1. bilayer of MoSiGeN4 (N-Si-N-Mo-N-Ge-N from the bottom) on MoSi2N4 in AbBcBbA AbBcBbA stacking, sites lettered from the bottom, anions in capitals, strained to a common lattice: DFT-LDA (remark: not checked against measurements) energy relative to AbBcBbA BcCaCcB stacking 43.99 meV per unit cell, spacing of the atomic planes bounding the van der Waals gap 3.640 angstrom, potential step (top vacuum minus bottom vacuum) -567.7 mV
2. parallel MoSi$_2$N$_4$ bilayer halfway between AbBcBbA BcCaCcB and AbBcBbA CaAbAaC stacking, at -4% biaxial strain, sites lettered from the bottom, anions in capitals: DFT-LDA (remark: not checked against measurements) energy relative to AbBcBbA BcCaCcB stacking 6.50 meV per unit cell, spacing of the atomic planes bounding the van der Waals gap 3.094 angstrom
3. parallel bilayer of WSi2N4 in AbBcBbA AbBcBbA stacking, at +2% biaxial strain, sites lettered from the bottom, anions in capitals: rev-vdW-DF2 (remark: not checked against measurements) energy relative to AbBcBbA BcCaCcB stacking 65.04 meV per unit cell, spacing of the atomic planes bounding the van der Waals gap 3.530 angstrom